{"compound": "amorphous InGaZnO4 (cooled at 270 K/ps)", "system": "O atom (of a hydroxyl; neighbours Ga at 2.02 Å (which has 5 O), Zn at 2.07 Å (5 O), In at 2.23 Å (5 O); H at 0.974 Å; 0.97 Å from the defect) at interstitial H (charge +1; as a hydroxyl; nearest metals Zn at 2.6 Å, Ga at 2.7 Å, In at 2.7 Å, Zn at 2.7 Å and Zn at 2.8 Å), 1 eV broadening, energy scale calibrated to ZnO's measured peak", "method": "LAK with a full core hole on r²SCAN geometries", "remark": "such values missed their lab check; a learned potential made the glass", "leading-edge position of the O K-edge XAS at σ_abs = 0.25 Mb [eV]": 533.86, "spectral centroid E_c of the oxygen K-edge absorption in the range 528 to 548 eV [eV]": 539.64, "energy position of peak 1 of 3 in the O K-edge X-ray absorption near-edge structure [eV]": 537.6, "absorption peak position E_peak at the O K edge (peak 2 of 3) [eV]": 539.5, "O K-edge XAS peak energy E_peak (3rd of 3) [eV]": 547.1}